Simulation summary

## YMgNiCu (space group F-43m)
DFT (r2SCAN) results
4d orbital population per Y atom (occupied states): 2.7
yttrium 4d band centre (filled states only, Fermi level at zero): -2.13 eV
3d orbital population per Ni atom (occupied states): 9.0
nickel 3d band centre (filled states only, Fermi level at zero): -1.51 eV
3d orbital population per Cu atom (occupied states): 9.7
copper 3d band centre (filled states only, Fermi level at zero): -3.21 eV

## CCd2F2N2 (space group C2/m, #12)
DFT (r2SCAN) results
distance between the nearest carbon and nitrogen atoms: 1.23 Å
distance between the nearest cadmium and fluorine atoms: 2.22 Å

## CaAg4Al6 (space group P-6m2)
DFT (r2SCAN) results
interband imaginary permittivity ε″ at 3 eV: 15
interband imaginary permittivity ε″ at 5 eV: 3.3

## Ca3Ga2Si2 (space group C2/m, #12)
DFT (r2SCAN) results
reflectance (λ = 450 nm): 41 %
reflectance (λ = 550 nm): 39 %
reflectance (λ = 633 nm): 45 %
reflectance (λ = 650 nm): 46 %

## Cu2Ga4La3 (space group Cm, #8)
DFT (r2SCAN) results
elastic constant C11: 106 GPa
elastic constant C12: 48.4 GPa
elastic constant C13: 19.8 GPa
elastic constant C22: 134 GPa
elastic constant C23: 39.8 GPa
elastic constant C33: 95.4 GPa

## La6PtAg5 (space group Cmmm)
DFT (r2SCAN) results
remark: metallic, and in good metals electrons carry most of the heat
K/G: 3.77
longitudinal speed of sound: 3.17 km/s
transverse sound velocity: 1.40 km/s
mean acoustic wave velocity: 1.59 km/s
Debye characteristic temperature: 157 K
κ_L,min: 0.37 W/(m K)

## B4FeGd (space group Pbam, #55)
DFT (r2SCAN) results
remark: metallic, and in good metals electrons carry most of the heat
longitudinal speed of sound: 7.74 km/s
transverse sound velocity: 5.01 km/s
mean acoustic wave velocity: 5.50 km/s
Debye characteristic temperature: 765 K
κ_L,min: 2.2 W/(m K)

## Ba4Mn3O10 (space group Cmce, #64)
r2SCAN+U results
a-axis hole mass m_h,a: 3.6 m_e
hole eff. mass (c direction): 34 m_e
hole effective mass along [010]: 34 m_e

## AgMgPd4 (space group Cmmm, #65)
DFT (r2SCAN) results
interband imaginary permittivity ε″ at 0.5 eV: 63
interband imaginary permittivity ε″ at 0.75 eV: 37
interband imaginary permittivity ε″ at 1 eV: 31
interband imaginary permittivity ε″ at 1.25 eV: 24
interband imaginary permittivity ε″ at 1.5 eV: 20
interband imaginary permittivity ε″ at 2 eV: 16

## Ag3Cl2F6U (space group C2/m, #12)
r2SCAN+U shifted to the HSE06 gap results
refractive index at 589 nm at 34° to the c axis: 1.70
b-axis refractive index at 589 nm: 1.80
refractive index at 589 nm in a direction 37° from the a axis: 1.81

## C4H4N6O4 (space group P2_1/c, #14)
r2SCAN+rVV10 results
ΔE_f: -0.17 eV per atom

## magnesium metasilicate (space group Pbca, #61)
DFT (r2SCAN) results
conduction-band density-of-states effective mass: 0.44 m_e
effective density of states for electrons at T = 300 K: 7.4e+18 cm^-3
energy separation to the next conduction band: 0.34 eV
m_h*: 6.6 m_e
hole density-of-states effective mass: 8.9 m_e
effective DOS N_v (T = 300 K): 6.7e+20 cm^-3

## Cl6Cs2KNp (space group R-3m, #166)
r2SCAN+rVV10 results
distance between the nearest neptunium and chlorine atoms: 2.71 Å
distance between the nearest potassium and chlorine atoms: 2.93 Å
distance between the nearest cesium and chlorine atoms: 3.83 Å

## Br6HgNbTl (space group P-31c, #163)
r2SCAN+rVV10 results
Br-site V_zz: 15.7 ×10²¹ V/m²
EFG asymmetry parameter η at the Br site: 0.46
magnitude of e²qQ/h at the Br site: 117 MHz
position of the highest-frequency peak in the bromine NQR spectrum: 60.5 MHz

## Ca3Au2Al9 (space group Immm)
DFT (r2SCAN) results
absorption cross section per unit volume of a small sphere in water from 400 to 700 nm: 12 μm²/μm³
absorption cross section per unit volume of a small sphere in water from 700 to 1350 nm: 4.8 μm²/μm³

## FeGe2Sc6 (space group P-62m, #189)
DFT (r2SCAN) results
rigidity modulus: 51.3 GPa
Young's modulus (Y): 127 GPa
Poisson's ratio (μ): 0.23
density: 4.27 g/cm3
K: 79.2 GPa
elastic anisotropy index Aᵁ: 0.43